Computed values

formula; system; theory; remark; result
gaseous CrO2H2; name: dihydridodioxochromium; binary-encounter-Bethe (BEB) theory on Hartree-Fock orbitals with an ωB97M-V threshold; "not checked against measurements; its ionization threshold is unsure"; total electron-impact ionization cross section at 15 eV 0.250 Å²
gaseous SbOF3; name: trifluorooxoantimony; binary-encounter-Bethe (BEB) theory on G0W0 levels//ωB97X-D3(BJ); not checked against measurements; "total electron-impact ionization cross section at 15 eV 0.283 Å²; total electron-impact ionization cross section at 20 eV 1.44 Å²; total electron-impact ionization cross section at 30 eV 3.96 Å²; total electron-impact ionization cross section at 50 eV 6.65 Å²; total electron-impact ionization cross section at 70 eV 7.72 Å²; total electron-impact ionization cross section at 100 eV 8.15 Å²"
gaseous SiCl(OH)3; name: chlorotrihydroxysilane; binary-encounter-Bethe (BEB) theory on G0W0 levels//ωB97X-D3(BJ); not checked against measurements; "total electron-impact ionization cross section at 15 eV 0.870 Å²; total electron-impact ionization cross section at 20 eV 3.16 Å²; total electron-impact ionization cross section at 30 eV 6.84 Å²; total electron-impact ionization cross section at 50 eV 10.3 Å²; total electron-impact ionization cross section at 70 eV 11.3 Å²; total electron-impact ionization cross section at 100 eV 11.4 Å²"